First-principles data

crystal, symmetry, case, method, remark, result
the aqueous equilibrium [Ta(C2H3O2)(OH)5]⁻ ⇌ [TaO(C2H3O2)(OH)4]²⁻ + H⁺, -, "ligand, in any protonation state: acetate", ωB97M-V/SMD//B3LYP-D4 with no outer waters and a literature proton hydration energy, this method missed its lab check; the method's mean absolute error on like measurements is 4.1 log units, pKa (25 °C) 8.7; standard Gibbs free energy of reaction at 25 °C 49.7 kJ/mol
amorphous oxide with a metal composition of In:Ga:Zn = 1:1:2, -, "Zn atom (neighbours O at 1.91, 1.92 and 1.99 Å; nearest metal Zn at 2.74 Å; 2.15 Å from the defect) with the most spin in its sphere at an O vacancy with one H 4.3 Å away (charge 0; as H on metal; the missing O was bonded to 2 In and 2 Zn; the metals nearest to the vacant site are Zn at 1.9 Å, In at 2.1 Å, Zn at 2.2 Å, Zn at 2.6 Å and Zn at 3.2 Å)", HSE06 on r2SCAN geometries, a learned potential made the glass; it may ionize in a larger cell; this form is never the stable one in HSE06, s-like net spin within the atom's PAW radius 0.041 electrons; α minus β p-electron population in the atom's PAW sphere 0.037 electrons; d-projected spin population within the atomic PAW sphere 0.004 electrons
"adsorbed SiHCl3 on NiSi(111) (mixed Ni/Si termination, PF3 precoverage 2.6 nm⁻²)", -, 1.16 nm² cell, rev-vdW-DF2, this method missed its lab check on clean surfaces, chemisorption or physisorption energy (negative if bound) -0.36 eV; weakening of adsorption relative to the clean surface (positive if weaker) 0.04 eV
amorphous In-Zn oxide (In:Zn = 2:1), -, "Zn atom (bonded to 4 O; 3.37 Å from the defect) at an O vacancy (charge +2; the missing O was bonded to 4 In; nearest metals In at 2.3 Å, In at 2.4 Å, In at 2.5 Å, In at 2.8 Å and Zn at 3.4 Å)", HSE06 on r2SCAN geometries, "such values missed their lab check; a learned potential made the glass; the sign means little, as η is near 1", ⁶⁷Zn quadrupolar coupling constant C_Q 24.2 MHz
the gas-phase ligand exchange WH2Cp2 + SiH2I2 → WHCp2I + SiH3I, -, -, ωB97X-D3(BJ), -, 298 K reaction entropy at 1 bar -4.4 J/(mol K); vibrational zero-point term in Δ_rH 1.1 kJ/mol
cubic Y2O3, Ia-3, "Ca on Y's site next to N on O's site, in its lowest form at each charge", DD-r2SCAN, not checked against measurements, defect relaxation volume in charge state +2 at E_F = E_VBM 8.4 Å3; defect relaxation volume in charge state +2 at E_F = E_CBM 17.7 Å3
antimonselite (diantimony triselenide), -, "W_i defect, in the growth that favours it most, with chemical potentials relative to the elements of -0.88 eV for W", r2SCAN+rVV10 with HSE06 band edges, a lower state may be missing; the guest may have taken a host atom's site; not checked against measurements, defect formation energy at the valence band maximum (q = +2) 1.34 eV
β-Ga2O3, C2/m, "Rh on Ga's site, charge +2, spin 1, on the Ga site with 6 O at a mean 2.00 Å, about Cs symmetry, nucleus: Ga with 4 O at 1.81 to 1.91 Å, 3.38 Å from the atom with the most spin, mean of 2 alike", PBEsol on HSE06 geometries, -, ⁶⁹Ga quadrupole coupling constant 29.2 MHz; Voronoi atomic spin population ρ 0.003 electrons
the reaction Nb(CH3)3Cl2* → Nb(CH2)(CH3)2Cl2* + H* on Si-terminated NbSi2(10-12) precovered with 5.2 I per nm², -, 1.53 nm² cell, RPBE//rev-vdW-DF2, "the reactant is unbound in this method, so this means little", "intrinsic activation energy of the surface step, from the adsorbed reactant 1.92 eV"
Ti, P63/mmc, K on Ti's site, r²SCAN, not checked against measurements, "dissolution energy of K, referenced to bulk K 4.72 eV"
unsupported 6-cation-layer ZrO2 (-111) slab cleaved from the monoclinic P21/c phase, -, "bare, doped with 1 Sn for Zr per 44 Å² cell, dopants in the second cation layer", one-shot HSE06 on r2SCAN+rVV10 orbitals and geometries, the same calculation in r2SCAN+rVV10 missed its lab check, segregation energy from the film's middle (negative if favorable) -0.069 eV per Sn
"fluorinated wurtzite ZnO(0001), with 5.6 bridging F per nm²", -, "C atom (in C2H3O2; bonded to 3 H and C) of reacted acetic acid (split into C2H3O2 (on Zn) and H (on F)), coverage 0.92 per nm²", PBEsol ΔSCF on r2SCAN+rVV10 geometries, not checked against measurements; the slab has an unscreened polarization field; other products may be lower, ΔBE(C 1s) vs. C bonded to 3 H and C in AcOH(g) -1.01 eV
monoclinic HfO2, P21/c, "Se on O's site, charge +1, spin 1/2, on the O site with 3 Hf at a mean 2.08 Å, about C1 symmetry, nucleus: O with 3 Hf at 2.08 to 2.19 Å, 2.55 Å from the atom with the most spin", r2SCAN on HSE06 geometries, this charge is never the stable one, ¹⁷O quadrupole coupling constant -1.23 MHz; Voronoi atomic spin population ρ 0.054 electrons
Si(111)–OH at 100% coverage of the Si atop sites, -, "band of the O-H stretch of OH bonded to Si (8 modes per cell) at the reacting site before the step O-H* + HfCl4 → O-HfCl3* + HCl, 1.2 nm² cell", r2SCAN+rVV10, not checked against measurements; an idealized termination, out-of-plane IR intensity per cell 130 km/mol
gaseous Zn(OH)2, -, -, ωB97X-D3(BJ), -, electric dipole magnitude 1.93 D
Nb3Al, Pm-3n, "free-standing 0.59 nm diameter [100] nanowire, 8 atoms per repeat, as Al2Nb6", r²SCAN, "magnetic here, unlike the bulk, perhaps spuriously; functionals differ widely on its moments; another spin state competes", "electronic density of states at the Fermi energy, N(E_F) 0.984 states/(eV atom)"
the reaction N2O* → NO* + N* on Ir(111) precovered with 2.5 Me-amd per nm², -, "1.61 nm² cell, Me-amd: N,N'-dimethylacetamidinate", r2SCAN+rVV10//rev-vdW-DF2, "the same calculation in rev-vdW-DF2 missed its lab check on clean surfaces' barriers; the barrier may be too high, as the path starts above the reactants' lowest state", "intrinsic activation energy of the surface step, from the adsorbed reactant 0.67 eV; reverse activation barrier from the separately adsorbed products 1.84 eV; apparent activation energy relative to the gas-phase reactant -0.57 eV"
melt-quenched amorphous InGaZnO4 (quench rate 270 K/ps), -, "O atom (neighbours Ga at 1.88 Å (which has 4 O), Zn at 1.98 Å (4 O), In at 2.11 Å (5 O)), defect-free, quenched sample 7, 1 eV broadening, energy scale calibrated to ZnO's measured peak", LAK with a full core hole on r2SCAN geometries, not checked against measurements; a learned potential made the glass, X-ray absorption cross-section σ at O K-edge peak 1 of 4 0.85 Mb; X-ray absorption cross-section σ at the 2nd of 4 O K-edge peaks 0.86 Mb; O K-edge XANES intensity at the top of peak 3 of 4 (as a cross section) 0.77 Mb; absolute height of the 4th of 4 oxygen K-edge XAS peaks 0.37 Mb
the sublimation Mo2Cl10(s) → Mo2Cl10(g), -, "molecular crystal, space group P21/c, 4 formula units per primitive cell", rev-vdW-DF2, "this method missed its lab check on differences between like compounds; probably too high, as the crystal has no thermal expansion or disorder; the crystal's vibrations may need more k-points; the crystal's electronic state is unsure", entropy change on sublimation at 298 K and 1 bar 199 J/(mol K)
homogeneous gas reaction SiH2Cl2 + GeH2 → GeH2ClSiH2Cl (bond insertion), -, -, ωB97X-D3(BJ), -, entropy of the singlet transition state relative to the separated reactants at 298 K and 1 bar -151.4 J/(mol K); ZPE(TS) − ΣZPE(isolated reactants) for the singlet path 9.4 kJ/mol
ferroelectric Pca2_1 Hf0.5Zr0.5O2(111) film sandwiched between Ru(0001) electrodes under short-circuit conditions, -, "6 cation planes thick, ordered alloy, hcp Ru strained to fit the film, abrupt single-domain model, polarization counted from cubic fluorite, with In in place of all the outermost cations and 1/2 O removed for each outermost cation at its top interface, polarized toward the top interface", r2SCAN+rVV10, not checked against measurements, "shift in the top-electrode electron injection barrier, referenced to the stoichiometric interface 0.88 eV"
bare C54-TiSi2(001), -, "N atom (bonded to 2 C and Ta; N-C 1.45 Å, N-Ta 1.98 Å) of intact adsorbed Ta(NMe2)5, coverage 0.64 per nm²", r2SCAN ΔSCF on r2SCAN+rVV10 geometries, "not checked against measurements; the thin slab distorts; the surface is metastable, as it has a lower form; at best metastable, as a reacted form is lower; the hole is probably overscreened in this small cell; a charge-transfer final state, so the main line may lie higher", "core-level N 1s binding-energy shift (relative to N bonded to 2 C and Ta in gaseous Ta(NMe2)5, 1.45, 1.45 and 1.98 Å from its heavy neighbours, after adding the adsorbate-free surface's work function) -0.12 eV; final-state (screening) part of the N 1s shift (relative to N bonded to 2 C and Ta in gaseous Ta(NMe2)5, 1.45, 1.45 and 1.98 Å from its heavy neighbours, after adding the adsorbate-free surface's work function) -1.08 eV"
amorphous InGaZnO4 with an amorphous SiO2 overlayer (model #2), -, "O atom (bonded to 1 H at 0.96 Å, 1 Ga at 2.05 Å and 1 In at 2.07 Å; bonded to the added H; 0.9 Å into the amorphous InGaZnO4 from the interface) at interstitial H (charge +1; 0.6 Å into the amorphous InGaZnO4 from the interface) in a stack", r2SCAN ΔSCF on HSE06 geometries, atoms' shifts narrowly missed their lab check; one small model of the interface; atoms move off their sites, defect-induced shift in the O 1s binding energy of the same atom 1.73 eV
C, Fd-3m, "Be on C's site next to Sn on C's site, in its lowest form at each charge", r²SCAN, -, "relaxation volume of the defect with charge 0 16.2 Å3; strain derivative of the formation energy in charge state 0 under tensile biaxial strain in the (001) plane -812 meV/%; strain derivative of the defect formation energy for uniaxial stress along [110] (tensile strain positive), charge state 0, minimum over defect orientations -514 meV/%; strain derivative of the defect formation energy for uniaxial stress along [110] (tensile strain positive), charge state 0, maximum over defect orientations -287 meV/%"